Calculated properties

Hf-Al compound Hf2Al (No. 63) by DFT (r2SCAN) => mean atomic volume 20 Å3/atom
Hf-Sc-Cu-Au compound Hf2Sc4CuAu (No. 47), superlattice period 1 + 1 by DFT (r2SCAN) => mean Au–neighbor distance (12 nearest neighbors) 3.002 angstrom
cubic LaAlO3 (No. 221) by DFT (r2SCAN) => theoretical bandgap energy 4.0 eV [experiment: LaAlO3 (phase not stated): band gap = 5.8 eV]
LiYbAg2Sb2 (P-3m1) by DFT (r2SCAN) (remark: doubtful) => E_form -0.6 eV per atom
Lu2NbVCo8 (P-4m2), 1 + 1 superlattice by MACE-MPA-0 (machine-learned potential) => VRH shear modulus G 25.22 GPa, polycrystalline Young's modulus (Hill) 70.62 GPa, Poisson's ratio (Hill) 0.400, aggregate compressional wave velocity VP 3.936 km/s, aggregate shear-wave velocity VS 1.606 km/s, θD^el 226.4 K
BSe, two-dimensional crystal, 2L, θ = 180°, Se atop Se by PET-OMAD-S+D3(BJ) (machine-learned potential) => bilayer binding energy 0.376 J m-2
Yb-Pt-Pb compound YbPtPb2 (No. 123) by DFT-PBEsol => maximum zone-centre phonon frequency ω_max of the modelled cell 127.8 cm^-1, Poisson's ratio (Hill) 0.339, aggregate compressional wave velocity VP 2.766 km/s, aggregate shear-wave velocity VS 1.364 km/s, θD^el 161.5 K
MnSeS (No. 156), superlattice period 1 + 1 by hybrid DFT (HSE06) => highest spin magnetic moment among all atomic sites 3.629 μB